Computed values

Within DFT (r2SCAN), a neutral Mn vacancy in MnNi2In [Fm-3m] (32-atom cell) is found to have a density of electronic states g(E) within roughly 0.4 eV on either side of the Fermi level of 0.539 states/eV per atom, a spin polarization around the Fermi energy of -36.91 %, a total spin magnetic moment of the cell of 36.11 μB and a max. atomic spin moment m_s of 3.922 μB.

Within DFT (PBEsol), the IrCo2Ga3(1 1 0) surface [P4/mmm, tetragonal] (4.1 Å slab) is found to have a density of electronic states g(E) within roughly 0.2 eV on either side of the Fermi level of 1.409 states/eV per atom, a spin polarization around the Fermi energy of -53.25 % and a max. atomic spin moment m_s of 0.878 μB.

A neutral Cl interstitial in mixed-valence perovskite CsAuCl3 (30-atom supercell, elemental reference states) was studied in DFT (r2SCAN) (remark: doubtful: it includes the strain energy of another functional's geometry), where its formation energy equals 1.0 eV.

Within DFT (PBE), the M'-type LuTaO4(0 1 0) surface (5.4 Å slab) is found to have an ionization potential of 7.6 eV.

Within PBE0@PBE, a sheet of Sn3PtSe8 [C2/m, monoclinic] (number of layers: 2) is found to have a calculated bandgap energy of 2.2 eV.

Within MS2, defect chalcopyrite CdGa2Te4 [I-4, tetragonal] is found to have a formation energy from the elements of -0.4 eV/atom.

Within DFT (PBEsol), CrPtTe2 [P-3m1, trigonal] is found to have a cell volume per atom of 21 A^3/atom.

Within DFT (r2SCAN), the (101) surface of SrCu2As2 [I4/mmm] (7.7 Å film) (remark: doubtful: it includes the strain energy of another functional's geometry) is found to have an E_surf of 0.7 J m-2.

AlN [P-6m2, hexagonal] was studied in rVV10, where its a-axis length equals 3.147 Å, its unit cell dimension c equals 5.998 Å, its calculated density equals 2.647 g cm⁻³, its average nearest-neighbor distance equals 1.817 Å and its average interlayer distance d equals 2.999 Å. Experimentally, AlN (hexagonal, P63mc) has a density of 3.26 g/cm³ (theoretical).

wurtzite GaAs [P63mc, hexagonal] was studied in PET-OMat-S (machine-learned potential), where its formation energy from the elements equals -0.3 eV/atom. In the lab, GaAs (F-43m) shows a formation enthalpy of -71 kJ/mol (298 K).

the ordered PbS0.5Se0.5(11-20) surface [R-3m, rhombohedral] (4.3 Å slab) was studied in DFT (PBEsol), where its EA equals 3.1 eV.

the In4P2AsSb(0 1 0) surface [Cm, monoclinic] (10.7 Å slab) was studied in DFT (PBEsol), where its average nearest-neighbor distance equals 2.580 Å, its slab thickness d between the centres of the outermost atoms equals 9.678 Å and its separation of the closest pair of atoms equals 2.511 Å.

Within SevenNet-0 (machine-learned potential), Ga4YInAl4N10 [Pm, monoclinic] is found to have a transverse sound velocity v_t of the polycrystalline aggregate of 3.605 km/s and a θ_D^el of 558.0 K.

2H beta-GaSe was studied in PBE+D3(BJ), where its a-axis length equals 3.778 Å, its unit cell dimension c equals 15.96 Å, its calculated density equals 5.008 g cm⁻³, its average nearest-neighbor distance equals 2.467 Å and its average interlayer distance d equals 7.979 Å. In experiments on GaSe (P63/mmc), a = 3.759, c = 16.04 Å (β) and the density is 5.03 g/cm³ (hexagonal).

the Ti2NP(11-20) surface [R-3m, rhombohedral] (4.8 Å slab) was studied in DFT (PBE), where its E_surf equals 1.6 J m-2.

the LuCuS2(11-20) surface [P3m1, trigonal] (5.7 Å slab) was studied in DFT (PBEsol), where its E_surf equals 0.9 J m-2.

the Ni2B(1 0 0) surface [I4/mcm, tetragonal] (5.0 Å slab) was studied in DFT (LDA), where its calculated bandgap energy equals 0.0 eV. In the lab, bulk Ni2B (I4/mcm) shows a band gap of 0 eV (metallic, no gap).

Within DFT (PBE), a Si dopant on an Al site in alpha-Al2O3 [R-3c, rhombohedral] (1/16 substitution) is found to have a total spin magnetic moment of the cell of 1 μB and a max. atomic spin moment m_s of 0.329 μB.

Within DFT (r2SCAN), the Ag2CuAl(0 1 0) surface [Cm, monoclinic] (5.9 Å slab) is found to have an average nearest-neighbor distance of 2.523 Å, a slab thickness d between the centres of the outermost atoms of 4.282 Å and a separation of the closest pair of atoms of 2.405 Å.

In4S3 [Pnnm, orthorhombic] was studied in hybrid DFT (HSE06) (remark: doubtful: the step to a band edge, which was taken from another method's bands, may not hold here), where its calculated bandgap energy equals 0.8 eV.

Within DFT (PBE), Si substituting for N in Ca2NH [P-3m1] (1 in 9) is found to have an a-axis length of 3.574 Å, a unit cell dimension c of 6.298 Å, an average of the 6 shortest interatomic distances from the doping site of 2.723 Å and a relative change in volume per atom of 6.133 %.

A sheet of LuOBiS2 [P4/nmm, tetragonal] (number of layers: 2) was studied in PBE+D3(BJ), where its cleavage energy equals 0.7 J m-2.

The (110) surface of Mg2Pb [Fm-3m] (19.6 Å film) was studied in SevenNet-0 (machine-learned potential), where its E_surf equals 0.5 J m-2.

Within DFT (r2SCAN), the ThCo2Si2(1 0 0) surface [I4/mmm, tetragonal] (4.0 Å slab) is found to have a magnetic moment per atom of 0.0 μB per atom.

A Sb dopant on a Sn site in SnGe6C [P3m1, trigonal] (1/4 substitution) was studied in DFT (PBE), where its density of electronic states g(E) within roughly 0.4 eV on either side of the Fermi level equals 0.129 states/eV per atom.

A neutral P antisite on the Al site (next to 4 P) in GaAl5AsP5 [Pmm2, orthorhombic] (simulation box of 24 atoms) was studied in hybrid DFT (HSE06), where its calculated largest eigenvalue gap in the neighborhood of the Fermi level equals 0.808 eV, its calculated electronic gap between occupied and empty levels equals 0.155 eV and its max. atomic spin moment m_s equals 0.000 μB.

A sheet of SnGeSe4 was studied in LAK, where its ionization potential equals 6.1 eV.

Within DFT (PBEsol), a neutral Mo vacancy (next to 3 S and 3 Te) in a sheet of Mo3S4Te2 (27-atom cell, from the pure elements) (remark: doubtful) is found to have a formation energy of 5.3 eV.

Within DFT (PBE), a Mg dopant on a Li site (site 2 of 2) in Li4GeSiS6 [Cm, monoclinic] (1/12 substitution) is found to have a total spin magnetic moment of the cell of 1 μB and a max. atomic spin moment m_s of 0.154 μB.

Within DFT (LDA), a P dopant on a C site (site 2 of 5) in TiSi4C5 [R3m, rhombohedral] (1/20 substitution) is found to have a calculated largest eigenvalue gap in the neighborhood of the Fermi level of 1.149 eV and a calculated electronic gap between occupied and empty levels of 0.000 eV.

Within MS2, the (10-10) surface of wurtzite AlP [P63mc] (13.5 Å film) is found to have a calculated bandgap energy of 2.2 eV. In the lab, bulk AlP (F-43m) shows a band gap of 2.43 eV.

Within DFT (PBE), B2 CoFe (remark: doubtful: it includes the strain energy of another functional's geometry) is found to have a formation energy from the elements of 0.0 eV/atom.